Simulation summary

NbFe₃Ni₁₂ intermetallic in Im3̄m / DFT-r2SCAN / largest atomic moment 3.28 μB / magnetisation 1.01 T / size of the spin polarisation at Fermi level 63 % / lead of parallel spins over the best other order 34 meV per magnetic atom